First-principles data

CsBa2Cl5 (space group I4/mcm) by HSE06 => calculated band gap 6.24 eV
Ba4TiSnO8 (space group Cmmm) by HSE06 => calculated band gap 4.67 eV
CaGeF6 (space group R-3) by DD-r2SCANH with spin-orbit coupling => calculated band gap 13.30 eV
vanadium antimonate (VSbO4) (space group I4_1md) by r2SCAN+U => calculated band gap 0.67 eV